Calculations on the decomposition of adsorbed TaH3 to adsorbed TaH2 and adsorbed H on the nitrogen-terminated (10-11) face of ε-TaN with harmonic transition-state theory on rev-vdW-DF2 (remark: this method missed its lab check on barriers) yield a 200 °C forward rate constant, log10(k/s⁻¹) of 7.3, a 300 °C forward rate constant, log10(k/s⁻¹) of 8.2, a 400 °C forward rate constant, log10(k/s⁻¹) of 8.9 and a base-10 logarithm of the per-site reverse rate constant in s⁻¹ at 300 °C and unit coverages of 6.2.
Calculations on the aqueous cleavage of the Zr-O bond of Zr(OH)3-OZr(OH)3 (a cluster model of ZrO2) by H2SO4 (3 further explicit waters, etchant at 1 mol/L, its parts already together, a path on which the metal first binds the new group) with r2SCAN-D4/SMD//B3LYP-D4 (remark: this method missed its lab check; the metal has fewer neighbors than in many solids, so may react far more easily than its film; the metal may hold too few waters; ωB97M-V's barriers on metals are below measured ones; forms with a further bridge, which can be much lower, were left out) yield a log10 k (Eyring, per bond, k in s⁻¹, 25 °C, 1 M preassociated etchant) of 4.2.
Calculations on an O atom (bonded to 1 Ga and 3 Zn at 1.93 to 2.05 Å) in Ga-Zn-O in the amorphous phase (Ga:Zn at. ratio 1:5) (no defects, quench #3) with LAK on r2SCAN geometries (remark: such values missed their lab check; a learned potential made the glass) yield a ¹⁷O quadrupole coupling constant (C_Q) of -2.23 MHz.
With DFT-r2SCAN, we obtain for an O vacancy near the interface of amorphous La2O3 on amorphous SiO2 (6.1 Å into the amorphous La2O3 from interface 1, at a site bonded to 4 La) (remark: one site in one model; a lower electronic state wasn't relaxed; includes a wider rearrangement of the stack; not converged with the cell's size; the same calculation in HSE06 missed its lab check) an effective correlation energy U for defect charge q = 0 of -0.01 eV.
With rev-vdW-DF2//r2SCAN+rVV10, we obtain for the reaction Ta-O-H* + GaMe3 → Ta-O-GaMe2* + CH4 (next cycle's ligand exchange; following O-H* + TaCl5 → O-TaCl4* + HCl and then O-TaCl4* + H2O → O-TaCl3(OH)* + HCl and then O-TaCl3(OH)* + H2O → O-TaCl2(OH)2* + HCl and then O-TaCl2(OH)2* + H2O → O-TaCl(OH)3* + HCl and then O-TaCl(OH)3* + H2O → O-Ta(OH)4* + HCl; the grafted Ta is bonded to one O and one OH of the surface) on OH-terminated α-cristobalite SiO2(101) with 4.9 OH nm⁻² as single silanols (A_cell = 1.63 nm²) (remark: not checked against measurements; other bonds change too) a final-state energy with the by-product desorbed, referenced to the isolated reactants of -1.60 eV, an energy change on going from infinitely separated reactants to surface-bound products, before any desorb of -1.79 eV and a desorption energy of the gaseous byproduct of 0.19 eV.
Calculations on an O atom (bonded to 2 Ga and 1 Zn at 1.83 to 1.93 Å) (the higher in coupling of 2 such) in Ga-Zn-O in the amorphous phase (Ga:Zn at. ratio 1:2) (no defects, quench #3) with r2SCAN with semicore states (remark: such values missed their lab check; a learned potential made the glass) yield a ¹⁷O quadrupole coupling constant (C_Q) of 5.57 MHz.
Calculations on an O atom (bonded to 3 Ga; 2.49 Å from the defect) at interstitial H (charge -1; as a hydroxyl; nearest metals Ga at 2.6 Å, Ga at 2.6 Å, Ga at 2.8 Å, Ga at 2.8 Å and In at 3.0 Å) in amorphous In-Ga oxide (In:Ga = 1:5) with DFT-r2SCAN (remark: such values missed their lab check; a learned potential made the glass; the structure isn't a minimum in HSE06; metals trap two of the electrons, and in HSE06 such forms are almost never as stable as charge +1; includes a lasting rearrangement of the glass) yield a ¹⁷O quadrupole coupling constant (C_Q) of 4.42 MHz and an asymmetry η_Q of the quadrupole coupling tensor of 0.27.
With r2SCAN+rVV10 + harmonic transition-state theory on rescaled r2SCAN geometries and vibrations, we obtain for H migration by the interstitial mechanism in CoSi in P213 (no tunneling) (remark: not checked against measurements; one hop wasn't confirmed by a DFT saddle, so a barrier may be higher) a common logarithm of the diffusion constant in m² s⁻¹ at 100 °C of -19.3, a common logarithm of the diffusion constant in m² s⁻¹ at 400 °C of -13.3, a common logarithm of the diffusion constant in m² s⁻¹ at 800 °C of -10.5, an apparent activation energy of the diffusion coefficient at 400 °C of 1.01 eV and a log₁₀ of the diffusivity prefactor in m²/s at 400 °C of -5.7.
Calculations on the ligand-exchange pathway from MoI4 + SiH2Cl2 to MoHI3 + SiHCl2I in the gas phase with ωB97M-V//ωB97X-D3(BJ) (ωB97X-V for some structures) (remark: not checked against measurements) yield a Δ‡H at 298 K (triplet PES, referenced to separated reactants) of 84.2 kJ/mol.
Calculations on a Pd monomer on bare RuAl(110) with r2SCAN+rVV10 (remark: this method missed its lab check on barriers; the program warned about an electronic state; the slab's magnetism may be an artefact) yield a hopping diffusion barrier E_hop along the lowest-barrier direction of 0.503 eV.
With DFT-r2SCAN, we obtain for the Al_Zn–N_Se center in zincblende zinc(II) selenide in F-43m (charge 0, C3v symmetry, atom: the defect's N, with 1 Al and 3 Zn as neighbours) a highest local vibrational mode (LVM) frequency with only this atom allowed to move of 608 cm^-1, a ν̃_E (intermediate-stiffness axis, all other atoms fixed) of 465 cm^-1 and a lowest principal Einstein frequency of the atom with the rest of the lattice held fixed of 465 cm^-1.
Calculations on Sn_6 cluster on 1L-MoSe2 (best structure from the search, no reaction with the substrate) with DFT-PBEsol (remark: the same calculation in r2SCAN+rVV10 missed its lab check) yield an energy released per atom when isolated adatoms aggregate into the cluster (positive if exothermic) of 1.85 eV, a detachment energy of one atom to an isolated adatom of 2.60 eV, an energy to split into supported clusters of 4 and 2 atoms of 3.05 eV and an energy to split into supported clusters of 3 and 3 atoms of 3.27 eV.